Calculated properties

1. cubic LiCuBi [F-43m]: PET-OMat-S (machine-learned potential) elastic constant C11 37.58 GPa, elastic constant C12 44.32 GPa, elastic constant C44 -17.72 GPa
2. trigonal W₃Co₂Ni [P-3m1]: SevenNet-0 (machine-learned potential) elastic constant C11 334.1 GPa, elastic constant C12 246.3 GPa, elastic constant C13 198.9 GPa, elastic constant C33 406.1 GPa, elastic constant C44 -33.50 GPa
3. hexagonal AuCd [P-6m2]: CHGNet 0.3.0 (machine-learned potential) (remark: doubtful: it relaxed to a cell whose proportions differ from the given one's by over 8%) elastic constant C11 47.66 GPa, elastic constant C12 52.29 GPa, elastic constant C13 77.38 GPa, elastic constant C33 144.7 GPa, elastic constant C44 8.37 GPa
4. trigonal ordered Mg₀.₅Hg₀.₅O [P3m1]: DFT (PBEsol) elastic constant C11 120.0 GPa, elastic constant C12 91.98 GPa, elastic constant C13 94.23 GPa, elastic constant C33 220.2 GPa, elastic constant C44 -0.56 GPa